rock-salt LaSe(110) slab [Fm-3m], 8.5-Å-thick slab | GGA-PBE | electronic density of states near the Fermi level (within about 0.2 eV): 0.698 states/eV per atom
InSn [C2/m], (010) surface, 10.2 Å film | GGA-PBEsol | electronic density of states near the Fermi level (within about 0.2 eV): 0.524 states/eV per atom
Fe₂Co₃(001) slab [I4/mmm], 21.2-Å-thick slab | GGA-PBE | electronic density of states near the Fermi level (within about 0.2 eV): 0.679 states/eV per atom | degree of spin polarisation around EF: -54.09 % | largest atomic spin magnetic moment: 2.733 Bohr magnetons
TiMo₂Si₆(001) slab [C222], 6.5-Å-thick slab | r²SCAN | electronic density of states near the Fermi level (within about 0.2 eV): 0.492 states/eV per atom